Formula  System  Functional  Remark  Result
dissociation of adsorbed Al(CH₃)Cl₂ into adsorbed Al(CH₃)Cl and Cl on the Al/Sc-terminated Al₃Sc(111) surface  -  r2SCAN+rVV10//rev-vdW-DF2  this method puts whole depositions too far uphill  reaction energy (each species adsorbed separately) -0.25 eV
amorphous SiO2 with one OH group to six Si (modelled as Si36O75H6)  reaction Si-OH + HF → Si-F + H2O of one molecule with one Si-OH bond, lowest found in a search over such bonds  rev-vdW-DF2 on r2SCAN+rVV10 geometries  the same calculation in r2SCAN+rVV10 missed its lab check on reaction energies; the glass is a bond-switching model  reaction energy (from the free gas and the empty glass, with the by-product removed to the gas, negative if favourable) -0.34 eV